First-principles data

We ran RPBE//r²SCAN+rVV10 on the reaction SiCl4 → SiCl3* + Cl* (dissociative adsorption) on bare Mo(110) surface (1.12 nm² surface cell) (remark: not checked against measurements; other bonds change too) and found that its reaction energy (from the separated reactants to the product) is -3.92 eV. When the reaction O-H* + Si(NCO)4 → O-Si(NCO)3* + HNCO on amorphous SiO2 with 4.1 OH per nm² (1.45 nm² cell) is calculated with rev-vdW-DF2//r²SCAN+rVV10 (remark: not checked against measurements; one patch of a glass that a learned potential made; the slab has a lower form), the reaction energy (from the separated reactants to the adsorbed products) is -0.91 eV, the reaction energy (from the separated reactants to the separated products) is -0.39 eV and the desorption energy of the gaseous product is 0.52 eV. We ran rev-vdW-DF2 on the reaction Ru(cyclo[C(CH2CH2)CHCHCHCH])(EtCp)* → Ru(EtCp)* + cyclo[C(CH2CH2)CHCHCHCH]* on Ru(10-11) (remark: this method puts whole depositions too far uphill) and found that its reaction energy (each species adsorbed separately) is -0.78 eV. We ran RPBE//rev-vdW-DF2 on the dissociation of adsorbed AlHF into adsorbed AlH and F on W(110) (remark: this method puts whole depositions too far uphill) and found that its reaction energy (each species adsorbed separately) is 1.25 eV. We ran rev-vdW-DF2//r²SCAN+rVV10 on the reaction SiHCl(g) + H* → SiH2Cl* (insertion in a surface bond) at a surface Si atom that is rebonded to a step on H-covered Si(001)-2×1 with rebonded SB steps (4.73 nm² cell) (remark: not checked against measurements; other bonds change too; the product isn't quite the equation's) and found that its reaction energy (from the separated reactants to the product) is -0.82 eV. We ran RPBE//rev-vdW-DF2 on the reaction Ta(N(CH3)2)2(NH)* → Ta(N(CH3)2)2* + NH* on N-terminated ε-TaN(10-11) (remark: this method puts whole depositions too far uphill) and found that its reaction energy (each species adsorbed separately) is 0.41 eV. When the reaction iPrOH → OiPr* + H* (by O-H scission; iPrOH = isopropanol) on bare Cu(111) (0.88 nm² cell) is calculated with optB88-vdW//r²SCAN+rVV10 (remark: not checked against measurements), the reaction energy (from the separated reactants to the adsorbed products) is -0.56 eV. When the reaction Rh(MeCp)* → Rh* + (MeCp)* on Rh(111) is calculated with r²SCAN+rVV10//rev-vdW-DF2 (remark: this method puts whole depositions too far uphill; the slab's lower magnetic state isn't used), the reaction energy (each species adsorbed separately) is 0.11 eV. When the reaction Si-H* + BuSH → Si-SBu* + H2 (BuSH = butanethiol) on (0001)-oriented β-Si₃N₄ surface exposing 6.0 Si-H sites/nm² and 6.0 NH sites/nm² (1.50 nm² supercell) is calculated with ωB97M-V//r²SCAN+rVV10 with a CCSD(T) cluster correction (remark: not checked against measurements), the reaction energy (from the separated reactants to the adsorbed products) is -0.77 eV, the reaction energy (from the separated reactants to the separated products) is -0.69 eV and the desorption energy of the gaseous product is 0.08 eV. When bond scission in Mo(NH₃)(CO)₃* to give Mo(NH₃)(CO)₂* and CO* on a β-Mo₂N(001) slab terminated by Mo and N atoms is calculated with rev-vdW-DF2 (remark: this method puts whole depositions too far uphill; the surface itself rearranges), the reaction energy (each species adsorbed separately) is -0.57 eV. We ran ωB97M-V//r²SCAN+rVV10 on the reaction [C5H7O2]* + HfCp(NMe2)3 → NMe2* + [C5H7O2]Hf(C5H5)(NMe2)2* (HfCp(NMe2)3 = (cyclopentadienyl)tris(dimethylamido)hafnium) at a full inhibitor layer of acetylacetone (enol) (bound by Hacac + OH* → C5H7O2* + H2O; 3.3 per nm²) on amorphous HfO₂ surface bearing 6.7 OH groups per nm² (1.19 nm² supercell) (remark: not checked against measurements; one patch of a glass that a learned potential made) and found that its reaction energy (from the separated reactants to the adsorbed products) is 0.25 eV.